Calculated properties

[r²SCAN+rVV10] monoclinic NaI2 in C2/c: DOS at EF = 0.16 per eV per atom
[r²SCAN] monoclinic La3Ni3Ge in C2/m: DOS at EF = 0.90 per eV per atom
[r²SCAN] Mg2PtGa in P63/mmc: DOS at EF = 0.26 per eV per atom
[r²SCAN] tetragonal CoNi4Ga5 in P4/mmm: DOS at EF = 0.39 per eV per atom